DFT results

[r²SCAN] CuBe in Pm-3m, No. 221, under (110)[1-11] shear, all other stress components relaxed (remark: this method missed its lab check; the structure may change to another form before the highest stress): ideal shear strength (first peak of the true stress) = 5.49 GPa, ratio of the ideal strength to the shear modulus = 0.104
[RPBE] W at the Σ5 (001) twist grain boundary in fcc Ir, one solute atom per 0.74 nm² (remark: only its sign in r2SCAN was checked against measurements): Rice-Wang change in the work of separation per solute atom (negative if embrittling) (solute at its most stable site on either fracture surface) = -0.14 eV
[r2SCAN+rVV10 with HSE06 band edges] α-As2Te3, Pb atom occupying an As lattice site, at the 4i position with 3 Te nearest neighbours at 2.67 Å on average (remark: a charge may not be stable; a further charge may be stable; this method missed its lab check): highest stable charge = 1 e, lowest stable charge = -1 e
[DD-PBE0 on HSE06 geometries] β-SiC, defect pair of a P atom occupying a Si lattice site and a Si-site vacancy, 3C polytype, charge 0, spin 3/2, about Cs symmetry, nucleus: Si with 4 C at 1.84 to 1.90 Å, 1.84 Å from the atom with the most spin: net spin on the atom (in its Voronoi cell) = 0.011 electrons